| Crystal | Case | Theory | Remark | Free-surface segregation energy from an interstitial site in bulk NiAl (negative if bound) (solute on the NiAl fracture surface) [eV] |
|---|---|---|---|---|
| interstitial N at the metastable form of the coincidence interface of NiAl(110) with N-terminated wurtzite AlN(000-1) | one solute atom per 0.93 nm², with AlN strained 3.7% and -2.7% to fit a 8:11 surface-cell match at 12.4° rotation | r2SCAN | not checked against measurements; an idealized interface, with no sites tried inside the AlN; the clean interface may be only metastable; the conductor would break within itself first; the fracture surfaces are metastable | -2.21 |